Calculated properties

Cd2PdNpO6 [C2/m], 237Np Mössbauer spectrum
functional: DFT (r2SCAN)
isomer shift against NpAl2 (Np): -57 mm/s

Rb3LuCl6 [R-3]
functional: r2SCAN+rVV10 shifted to the HSE06 gap
refractive index at long wavelengths: 1.61
electronic permittivity: 2.58
refractive index at 589 nm: 1.63
birefringence at long wavelengths: 0.006
birefringence at 589 nm: 0.007
Abbe number: 46